Calculated properties

DD-PBE0 on HSE06 geometries run on hafnium oxide (#29), C_{O}–C_{O} complex, charge -1, spin 1/2, on the O site with 4 Hf at a mean 2.18 Å and the O site with 4 Hf at a mean 2.18 Å, about C1 symmetry, nucleus: Hf with 6 O at 2.03 to 2.86 Å and 2 C at 2.16 to 2.19 Å, 2.19 Å from the atom with the most spin (remark: hardly checked against measurements for such a metal; the electron may be partly the host's own; the orbital term is left out, and may be large; the isotropic part lacks core polarization) finished: ¹⁷⁷Hf Fermi contact hyperfine interaction = -12.9 MHz, ¹⁷⁷Hf anisotropic hyperfine parameter b (A∥ = a + 2b) = -0.71 MHz